DFT results

With r2SCAN+U, we obtain for Cr2FeO4 [Cmcm] an electron effective mass for density of states calculations of 2.8 m₀, a 300 K effective density of conduction-band states NC of 1.2e+20 cm^-3, a gap to the next-higher conduction band in the same spin channel of 0.06 eV, an effective mass of holes of 7.4 m₀, a DOS effective mass m*_DOS (holes) of 11 m₀ and a valence-band effective DOS at 300 K of 9e+20 cm^-3.
Calculations on NbGaBa2O6 [Fm-3m] with r2SCAN meta-GGA yield an electron effective mass for density of states calculations of 7.8 m₀, a 300 K effective density of conduction-band states NC of 5.5e+20 cm^-3, an energy distance from the lowest conduction band to the next of 0.00 eV, an effective mass of holes of 2.0 m₀, a DOS effective mass m*_DOS (holes) of 6.9 m₀ and a valence-band effective DOS at 300 K of 4.5e+20 cm^-3.
With r2SCAN meta-GGA, we obtain for Ag2SO3 [P2_1/c] an electron effective mass for density of states calculations of 4.7 m₀, a 300 K effective density of conduction-band states NC of 2.6e+20 cm^-3, an energy distance from the lowest conduction band to the next of 0.13 eV, an effective mass of holes of 1.9 m₀, a DOS effective mass m*_DOS (holes) of 3.0 m₀ and a valence-band effective DOS at 300 K of 1.3e+20 cm^-3.
With r2SCAN+rVV10, we obtain for BiLaO2Br2 [P4mm] an electron effective mass for density of states calculations of 0.29 m₀, a 300 K effective density of conduction-band states NC of 4e+18 cm^-3, an energy distance from the lowest conduction band to the next of 1.52 eV, an effective mass of holes of 1.7 m₀, a DOS effective mass m*_DOS (holes) of 3.1 m₀ and a valence-band effective DOS at 300 K of 1.4e+20 cm^-3.
Calculations on Ca6Si2O [Fm-3m] with r2SCAN meta-GGA yield an electron effective mass for density of states calculations of 0.39 m₀, a 300 K effective density of conduction-band states NC of 6e+18 cm^-3, an energy distance from the lowest conduction band to the next of 0.00 eV, an effective mass of holes of 2.1 m₀, a DOS effective mass m*_DOS (holes) of 8.7 m₀ and a valence-band effective DOS at 300 K of 6.4e+20 cm^-3.
Calculations on SnHfMnO6 [P4_2nm] with r2SCAN+U yield an electron effective mass for density of states calculations of 1.3 m₀, a 300 K effective density of conduction-band states NC of 3.8e+19 cm^-3, a gap to the next-higher conduction band in the same spin channel of 0.03 eV, an effective mass of holes of 1.9 m₀, a DOS effective mass m*_DOS (holes) of 1.8 m₀ and a valence-band effective DOS at 300 K of 6.1e+19 cm^-3.
Calculations on PmTmCl3 [C2/m] with r2SCAN+rVV10 yield an electron effective mass for density of states calculations of 4.9 m₀, a 300 K effective density of conduction-band states NC of 2.7e+20 cm^-3, an energy distance from the lowest conduction band to the next of 0.01 eV, an effective mass of holes of 2.1 m₀, a DOS effective mass m*_DOS (holes) of 4.8 m₀ and a valence-band effective DOS at 300 K of 2.6e+20 cm^-3.
Calculations on MnCs2SiO4 [Cmc2_1] with r2SCAN+U yield an electron effective mass for density of states calculations of 0.43 m₀, a 300 K effective density of conduction-band states NC of 7.2e+18 cm^-3, a gap to the next-higher conduction band in the same spin channel of 1.34 eV, an effective mass of holes of 2.8 m₀, a DOS effective mass m*_DOS (holes) of 7.9 m₀ and a valence-band effective DOS at 300 K of 5.6e+20 cm^-3.
Calculations on NiTl2F4 [I4/mmm] with r2SCAN+U yield an electron effective mass for density of states calculations of 1.1 m₀, a 300 K effective density of conduction-band states NC of 2.8e+19 cm^-3, a gap to the next-higher conduction band in the same spin channel of 0.10 eV, an effective mass of holes of 2.1 m₀, a DOS effective mass m*_DOS (holes) of 3.6 m₀ and a valence-band effective DOS at 300 K of 1.7e+20 cm^-3.
With r2SCAN meta-GGA, we obtain for AgTlNa2F6 [R3] an electron effective mass for density of states calculations of 0.62 m₀, a 300 K effective density of conduction-band states NC of 1.2e+19 cm^-3, an energy distance from the lowest conduction band to the next of 4.14 eV, an effective mass of holes of 15 m₀, a DOS effective mass m*_DOS (holes) of 29 m₀ and a valence-band effective DOS at 300 K of 3.9e+21 cm^-3.
With r2SCAN+rVV10, we obtain for C7H8Cl3N [P2_1/c] an electron effective mass for density of states calculations of 7.0 m₀, a 300 K effective density of conduction-band states NC of 4.7e+20 cm^-3, an energy distance from the lowest conduction band to the next of 0.00 eV, an effective mass of holes of 19 m₀, a DOS effective mass m*_DOS (holes) of 10 m₀ and a valence-band effective DOS at 300 K of 8e+20 cm^-3.
Calculations on Ac3TaO7 [Cmcm] with r2SCAN meta-GGA yield an electron effective mass for density of states calculations of 6.4 m₀, a 300 K effective density of conduction-band states NC of 4e+20 cm^-3, an energy distance from the lowest conduction band to the next of 0.16 eV, an effective mass of holes of 2.3 m₀, a DOS effective mass m*_DOS (holes) of 3.9 m₀ and a valence-band effective DOS at 300 K of 2e+20 cm^-3.
Calculations on C15H16N4O4 [C222_1] with r2SCAN+rVV10 yield an electron effective mass for density of states calculations of 6.4 m₀, a 300 K effective density of conduction-band states NC of 4.1e+20 cm^-3, an energy distance from the lowest conduction band to the next of 0.00 eV, an effective mass of holes of 8.2 m₀, a DOS effective mass m*_DOS (holes) of 11 m₀ and a valence-band effective DOS at 300 K of 8.9e+20 cm^-3.
With r2SCAN+rVV10, we obtain for Al2InLiCl8 [P-3m1] an electron effective mass for density of states calculations of 9.8 m₀, a 300 K effective density of conduction-band states NC of 7.7e+20 cm^-3, an energy distance from the lowest conduction band to the next of 0.27 eV, an effective mass of holes of 3.0 m₀, a DOS effective mass m*_DOS (holes) of 5.1 m₀ and a valence-band effective DOS at 300 K of 2.9e+20 cm^-3.
With r2SCAN+rVV10, we obtain for C13H13N3OS [P2_1] an electron effective mass for density of states calculations of 14 m₀, a 300 K effective density of conduction-band states NC of 1.4e+21 cm^-3, an energy distance from the lowest conduction band to the next of 0.00 eV, an effective mass of holes of 5.4 m₀, a DOS effective mass m*_DOS (holes) of 5.3 m₀ and a valence-band effective DOS at 300 K of 3e+20 cm^-3.
Calculations on Ra2CmTaO6 [Fm-3m] with r2SCAN meta-GGA yield an electron effective mass for density of states calculations of 2.1 m₀, a 300 K effective density of conduction-band states NC of 7.6e+19 cm^-3, a gap to the next-higher conduction band in the same spin channel of 0.00 eV, an energy of the opposite-spin conduction band minimum above the CBM of 0.28 eV, an effective mass of holes of 1.3 m₀ and a DOS effective mass m*_DOS (holes) of 4.4 m₀.
Calculations on TaInBa4O8 [Cmmm] with r2SCAN meta-GGA yield an electron effective mass for density of states calculations of 0.59 m₀, a 300 K effective density of conduction-band states NC of 1.1e+19 cm^-3, an energy distance from the lowest conduction band to the next of 0.52 eV, an effective mass of holes of 2.3 m₀, a DOS effective mass m*_DOS (holes) of 2.4 m₀ and a valence-band effective DOS at 300 K of 9.3e+19 cm^-3.
Calculations on Ca3Sr3As4P2 [P-62m] with r2SCAN+rVV10 yield an electron effective mass for density of states calculations of 0.57 m₀, a 300 K effective density of conduction-band states NC of 1.1e+19 cm^-3, an energy distance from the lowest conduction band to the next of 0.25 eV, an effective mass of holes of 0.58 m₀, a DOS effective mass m*_DOS (holes) of 0.91 m₀ and a valence-band effective DOS at 300 K of 2.2e+19 cm^-3.
With r2SCAN meta-GGA, we obtain for Ba2LaZn2TaO8 [P4/mmm] an electron effective mass for density of states calculations of 1.1 m₀, a 300 K effective density of conduction-band states NC of 2.8e+19 cm^-3, an energy distance from the lowest conduction band to the next of 1.11 eV, an effective mass of holes of 0.85 m₀, a DOS effective mass m*_DOS (holes) of 1.7 m₀ and a valence-band effective DOS at 300 K of 5.5e+19 cm^-3.
With r2SCAN+rVV10, we obtain for C12H17ClN3O6 [Fdd2] an electron effective mass for density of states calculations of 6.0 m₀, a 300 K effective density of conduction-band states NC of 3.7e+20 cm^-3, a gap to the next-higher conduction band in the same spin channel of 0.24 eV, an effective mass of holes of 23 m₀, a DOS effective mass m*_DOS (holes) of 13 m₀ and a valence-band effective DOS at 300 K of 1.2e+21 cm^-3.
Calculations on Na2CeO3 [C2/m] with r2SCAN meta-GGA yield an electron effective mass for density of states calculations of 17 m₀, a 300 K effective density of conduction-band states NC of 1.8e+21 cm^-3, an energy distance from the lowest conduction band to the next of 0.05 eV, an effective mass of holes of 3.6 m₀, a DOS effective mass m*_DOS (holes) of 5.5 m₀ and a valence-band effective DOS at 300 K of 3.2e+20 cm^-3.
Calculations on Cs2CdI3Br [Immm] with r2SCAN+rVV10 yield an electron effective mass for density of states calculations of 0.49 m₀, a 300 K effective density of conduction-band states NC of 8.5e+18 cm^-3, an energy distance from the lowest conduction band to the next of 2.55 eV, an effective mass of holes of 3.1 m₀, a DOS effective mass m*_DOS (holes) of 9.1 m₀ and a valence-band effective DOS at 300 K of 6.9e+20 cm^-3.
With r2SCAN+rVV10, we obtain for YbRbCl3 [P6_3/mmc] an electron effective mass for density of states calculations of 0.55 m₀, a 300 K effective density of conduction-band states NC of 1e+19 cm^-3, an energy distance from the lowest conduction band to the next of 0.69 eV, an effective mass of holes of 47 m₀, a DOS effective mass m*_DOS (holes) of 36 m₀ and a valence-band effective DOS at 300 K of 5.4e+21 cm^-3.
Calculations on PuMgRbBr6 [P-31c] with r2SCAN+rVV10 yield an electron effective mass for density of states calculations of 11 m₀, a 300 K effective density of conduction-band states NC of 8.8e+20 cm^-3, a gap to the next-higher conduction band in the same spin channel of 0.00 eV, an energy of the opposite-spin conduction band minimum above the CBM of 1.69 eV, a DOS effective mass m*_DOS (holes) of 22 m₀ and a valence-band effective DOS at 300 K of 2.6e+21 cm^-3.
With r2SCAN+rVV10, we obtain for PaCu2Rb2Se4 [C2/m] an electron effective mass for density of states calculations of 2.2 m₀, a 300 K effective density of conduction-band states NC of 8.2e+19 cm^-3, a gap to the next-higher conduction band in the same spin channel of 0.21 eV, a DOS effective mass m*_DOS (holes) of 21 m₀, a valence-band effective DOS at 300 K of 2.4e+21 cm^-3 and an energy separation to the next valence band of the same spin of 0.53 eV.
With r2SCAN+rVV10, we obtain for PuCaCs2Br6 [Fm-3m] an electron effective mass for density of states calculations of 0.23 m₀, a 300 K effective density of conduction-band states NC of 2.8e+18 cm^-3, a gap to the next-higher conduction band in the same spin channel of 0.06 eV, an energy of the opposite-spin conduction band minimum above the CBM of 0.11 eV, an effective mass of holes of 47 m₀ and a DOS effective mass m*_DOS (holes) of 22 m₀.
With r2SCAN meta-GGA, we obtain for NpK3Rb2O6 [C2/m] an electron effective mass for density of states calculations of 40 m₀, a 300 K effective density of conduction-band states NC of 6.3e+21 cm^-3, an energy distance from the lowest conduction band to the next of 0.90 eV, an effective mass of holes of 8.5 m₀, a DOS effective mass m*_DOS (holes) of 12 m₀ and a valence-band effective DOS at 300 K of 1.1e+21 cm^-3.
With r2SCAN+rVV10, we obtain for C12H24N2O2 [P2_1/c] an electron effective mass for density of states calculations of 2.2 m₀, a 300 K effective density of conduction-band states NC of 8.3e+19 cm^-3, an energy distance from the lowest conduction band to the next of 0.46 eV, an effective mass of holes of 13 m₀, a DOS effective mass m*_DOS (holes) of 16 m₀ and a valence-band effective DOS at 300 K of 1.5e+21 cm^-3.
With r2SCAN+rVV10, we obtain for Al2GaTlCl8 [P-3m1] an electron effective mass for density of states calculations of 1.7 m₀, a 300 K effective density of conduction-band states NC of 5.8e+19 cm^-3, an energy distance from the lowest conduction band to the next of 0.25 eV, an effective mass of holes of 2.9 m₀, a DOS effective mass m*_DOS (holes) of 5.4 m₀ and a valence-band effective DOS at 300 K of 3.1e+20 cm^-3.
Calculations on K6Si2O7 [P2_1/c] with r2SCAN meta-GGA yield an electron effective mass for density of states calculations of 0.49 m₀, a 300 K effective density of conduction-band states NC of 8.6e+18 cm^-3, an energy distance from the lowest conduction band to the next of 1.54 eV, an effective mass of holes of 12 m₀, a DOS effective mass m*_DOS (holes) of 13 m₀ and a valence-band effective DOS at 300 K of 1.1e+21 cm^-3.
Calculations on KRb3Cl4 [Pm-3m] with r2SCAN+rVV10 yield an electron effective mass for density of states calculations of 0.43 m₀, a 300 K effective density of conduction-band states NC of 7.2e+18 cm^-3, an energy distance from the lowest conduction band to the next of 1.00 eV, an effective mass of holes of 3.5 m₀, a DOS effective mass m*_DOS (holes) of 9.3 m₀ and a valence-band effective DOS at 300 K of 7.1e+20 cm^-3.
With r2SCAN meta-GGA, we obtain for ZnCeSbN [P4/nmm] an electron effective mass for density of states calculations of 16 m₀, a 300 K effective density of conduction-band states NC of 1.5e+21 cm^-3, an energy distance from the lowest conduction band to the next of 0.00 eV, an effective mass of holes of 0.54 m₀, a DOS effective mass m*_DOS (holes) of 1.4 m₀ and a valence-band effective DOS at 300 K of 4e+19 cm^-3.